First-principles data

wurtzite gallium nitride, point defect Rhᵢ, charge +2, spin 1/2, about Cs symmetry, nucleus: Ga with 4 N at 1.94 Å, 4.19 Å from the atom with the most spin
functional: hybrid DFT (HSE06)
quadrupole coupling eQVzz/h of ⁶⁹Ga: 11.9 MHz
field-gradient asymmetry η: 0.07
net spin on the atom (in its Voronoi cell): 0.025 electrons
net s spin on the atom (in its PAW sphere): 0.008 electrons
net p spin on the atom (in its PAW sphere): 0.019 electrons
net d spin on the atom (in its PAW sphere): 0.003 electrons